ωB97M-V/C-PCM//B3LYP-D4 with no outer waters run on complex formation step NH₃ + [Ga(NH₃)₂(H₂O)₄]³⁺ ⇌ [Ga(NH₃)₃(H₂O)₃]³⁺ + H₂O in aqueous medium (remark: the same calculation in ωB97M-V/SMD missed its lab check) finished: log10 of the binding constant at 25 °C = 6.4